LDA on PBEsol geometries predicts that randomly distributed Nb vacancies in tetragonal Al₃Nb in I4/mmm, #139 (tetragonal D022, Nb-site defect fraction 12%, equivalent to 3.1 in every 100 lattice sites) has a density of states at the Fermi level of 0.19 states/(eV atom). TASK on r2SCAN geometries predicts that heavily bismuth-doped InP (F-43m, 1.2×10²¹ dopant atoms/cm³ on 6.25% of the phosphorus sites) (neutral dopants in a periodic supercell, lattice constants fixed at the undoped r2SCAN+rVV10 values, without SOC) (remark: not checked against measurements) has a band velocity relative to the undoped band's (corrected for the array's band folding, conduction band, at the level that one electron per dopant would reach) of 1.03, a spectral weight kept by the unfolded band (conduction band, at the level that one electron per dopant would reach) of 89 %, a share of the band on Bi (conduction band, at the level that one electron per dopant would reach) of 1.4 % and a share of the band on the replaced atom before doping (conduction band, at the level that one electron per dopant would reach) of 2.9 %. rev-vdW-DF2 predicts that the decomposition of adsorbed BH₂OC(CF₃)(CHC(CF₃)(O)) to adsorbed hfac and BH₂ on Ru(0001) (hfac: hexafluoroacetylacetonate) has a B-O distance in the transition state (breaking bond) of 2.08 Å, a magnitude of the transition state's imaginary frequency (rigid slab) of 30 cm-1, a net Bader charge on the adsorbate in the transition state of -1.41 e and a zero-point correction to the forward barrier of -0.07 eV. DFT (r2SCAN) gives Be-doped InGaZnO₄ (R3m, 6.25% of Zn sites, 7.7×10²⁰ cm⁻³) (crystal with separate Ga and Zn layers, neutral dopants in a periodic supercell, undoped r2SCAN lattice parameters, without SOC) (remark: not checked against measurements) a shift of the valence band edge on doping (aligned at the host's cores) of -0.033 eV, a spectral weight kept by the valence band edge of 88 %, a share of the valence band edge on Be of 0.1 %, a shift of the conduction band edge on doping (aligned at the host's cores) of 0.007 eV, a spectral weight kept by the conduction band edge of 100 % and a share of the conduction band edge on Be of 0.3 %. r2SCAN+rVV10 predicts that the reaction GeH4(g) → GeH3* + H* (dissociative adsorption) at the two atoms of one dimer (bare Si and bare Si) on Si₀.₂₅Ge₀.₇₅ (001) 2x1, clean, fully strained to Si, in-plane strain −3.0% (2.36 nm² supercell) (remark: one random arrangement of the alloy) has a zero-point correction to the adsorption energy before reaction of 0.03 eV. r2SCAN with half a core hole predicts that an O atom (neighbours Zn at 1.94 Å (which has 4 O), Zn at 1.97 Å (4 O), Zn at 1.99 Å (4 O), In at 2.25 Å (6 O)) in amorphous phase of In-Ga-Zn-O with 1:1:2 cation stoichiometry (sample 3, generated by quenching, no defect introduced, smeared by 1 eV, energy axis anchored to the peak position measured for ZnO) (remark: not checked against measurements; a learned potential made the glass) has a peak cross-section of the O K-edge absorption (1st of 3 peaks) of 0.96 Mb, a peak cross-section of the O K-edge absorption (2nd of 3 peaks) of 1.26 Mb and a peak cross-section of the O K-edge absorption (3rd of 3 peaks) of 0.52 Mb. a collision-limit estimate on ωB97M-V//PBE0-D3(BJ) predicts that the gas-phase reaction LaCl2(NiPr2) → LaCl2 + NiPr2 (remark: not checked against measurements) has a log10 of an upper bound on the high-pressure rate constant in s⁻¹ (200 °C) of -22.5, a log10 of an upper bound on the high-pressure rate constant in s⁻¹ (300 °C) of -15.2 and a log10 of an upper bound on the high-pressure rate constant in s⁻¹ (400 °C) of -10.0. r2SCAN ΔSCF on r2SCAN+rVV10 geometries gives an O atom (bonded to C, and to Ti of the surface) of intact adsorbed benzaldehyde on TiN(111), with a full layer of O in the places of the next N, and H on one O in three (coverage 1.08 per nm²) (remark: its lab check passed, but had no case like this; an idealized termination; a bond of the surface opens) a core-level O 1s binding energy (from the Fermi level, calibrated to one measured line) of 531.14 eV.